According to r2SCAN+rVV10, Fe replacing Ga (site 1 of 3) in indium gallium arsenide (InGa$_2$As$_3$) in Pmm2, orthorhombic (1 in 8) (remark: doubtful: the moment doesn't fit the electron count, so bands are partly filled on this k-mesh) has a net spin moment of the cell of 4.889 μB and a largest spin moment on one atom of 3.593 μB. According to r2SCAN, Ag replacing Al in rhombohedral perovskite BiAlO$_3$ (1 in 8) has a net spin moment of the cell of 2 μB and a largest spin moment on one atom of 0.794 μB.